Calculated properties

crystal, system, method, widest Br–Si–I angle [degrees]
gaseous SiBr3I⁻, "doublet, anion of: tribromoiodosilane", ωB97X-D3(BJ), 148